Computed values

DFT (r2SCAN) predicts that a Zn atom (bonded to 4 O; 1.61 Å from the defect) at an O vacancy (charge +2; the missing O was bonded to 1 In, 1 Ga and 2 Zn; nearest metals Zn at 1.6 Å, In at 2.3 Å, Zn at 2.3 Å, Ga at 2.7 Å and In at 3.4 Å) in InGaZnO4 quenched into the amorphous state at 270 K ps⁻¹ (remark: not checked against measurements; a learned potential made the glass; without the cell's charged background, about 0.2 eV higher per unit of positive charge; with the core hole its sign may differ) has an initial-state contribution to the Zn 1s binding energy shift from the average over Zn atoms in the defect-free film of 0.04 eV and a Zn 1s binding energy shift in the initial-state approximation, relative to the same atom without the defect of -0.17 eV.
RPBE on rescaled rev-vdW-DF2 geometries predicts that W in place of one Cu atom 3.6 Å below the Cu(100) surface (remark: the same calculation in rev-vdW-DF2 missed its lab check on pure metals) has an E_sub (W replacing Cu, solid W and Cu as references) of 2.13 eV and a segregation energy relative to the equivalent site 5.4 Å below the surface (negative if this site is favored) of 0.10 eV.